First-principles data

* 4H-carborundum in P63mc, hexagonal, N_C-Be_Si complex, 4H polytype, charge -1, on the Si site with 4 C at 1.89 to 1.90 Å and the C site with 4 Si at 1.88 to 1.90 Å: DFT-r2SCAN (remark: such values missed their lab check; the frozen core may make Si's shifts 10 to 20% too large) initial-state Si 2p core-level shift (CLS) in binding energy vs. pristine bulk, mean over 3 atoms 2.3 Å from the defect centre 0.13 eV, initial-state Si 2p core-level shift (CLS) in binding energy vs. pristine bulk, mean over 6 atoms 3.2 Å from the defect centre -0.59 eV, initial-state Si 2p core-level shift (CLS) in binding energy vs. pristine bulk, mean over 3 atoms 3.9 Å from the defect centre -0.58 eV